Simulation summary

Cs₃LaDy₂Se₆ (space group C2/m)
functional: r2SCAN+rVV10
remark: 4f levels left out
calculated least direct gap: 2.55 eV

Fe₄O₅F₃ (space group P1)
functional: r2SCAN+U
calculated least direct gap: 0.83 eV

BeMoN₂ (space group P6₃mc)
functional: DFT-HSE06
calculated least direct gap: 2.37 eV
calculated band gap with spin-orbit coupling: 1.45 eV

Sr₃AlHO₄ (space group I4/mcm)
functional: DFT-HSE06
calculated least direct gap: 6.06 eV
calculated band gap with spin-orbit coupling: 6.05 eV